Computed values

We ran ωB97X-D3(BJ) on gaseous SnH3(NH2)⁻ (doublet, anion of: amidotrihydridotin) (remark: the ion is at best metastable) and found that its maximum integrated Hirshfeld spin density on one terminal H atom directly bound to the central Sn is 0.17 and its Hirshfeld spin population on the NH2 ligand is 0.29.